[DFT-LDA] chromium sulfide chloride (P3m1, trigonal): mean atomic volume = 18.1 Å^3/atom
[r2SCAN meta-GGA] Bi3As2Se2 (P-1): mean atomic volume = 29.4 Å^3/atom
[DFT (PBEsol)] Ge3 O1 Y5 (P6₃/mcm, hexagonal), S_O, 1 in 4: average DOS within approximately ±0.4 eV of the Fermi level = 0.438 states/eV per atom
[SCAN+rVV10] In1 Ir1 Rh1 Ti1 (I-4m2, tetragonal), Sn_In, 1 in 8 (remark: doubtful: it includes the strain energy of another functional's geometry): ΔE_sub = -0.14 eV
[WC] Cd1 Mg3 Se4 (P-43m, cubic): directional harmonic mean hole mass ⟨1/mh*⟩⁻¹ = 0.409 m0
[r2SCAN meta-GGA] Mo8 W1 (I4/mmm, tetragonal), neutral V_Mo (next to 6 Mo and 2 W), 27-atom cell (remark: doubtful): average DOS within approximately ±0.4 eV of the Fermi level = 0.635 states/eV per atom
[DFT (PBEsol)] CsCl-type ruthenium aluminide, Cu_Al, 1 in 16: average DOS within approximately ±0.4 eV of the Fermi level = 0.810 states/eV per atom
[r2SCAN meta-GGA] rock-salt SnSe (Fm-3m), Mo substituting for Sn, 1 in 16: lattice parameter a = 5.990 angstrom, average bond length at the dopant site (6 nearest neighbors) = 2.760 angstrom, volumetric strain based on volume per atom = -1.580 %
[DFT (PBEsol)] Au3 In3 Pd1 Sn3 (P3m1, trigonal): mean atomic volume = 22.5 Å^3/atom
[rev-vdW-DF2] In1 Mg3 Pd2 (P4/mmm, tetragonal): average DOS within approximately ±0.2 eV of the Fermi level = 0.322 states/eV per atom
[DFT-LDA] Al2 In5 P4 Sb3 (Cm, monoclinic), neutral Sb_In (site 1 of 5), 42-atom cell, from the pure elements (remark: doubtful: it includes the strain energy of another functional's geometry): formation energy E_f = 1.36 eV
[r2SCAN meta-GGA] Al1 In3 N4 (Pmm2, orthorhombic), neutral V_N (next to 4 In), 32-atom cell, from the pure elements: formation energy E_f = 1.79 eV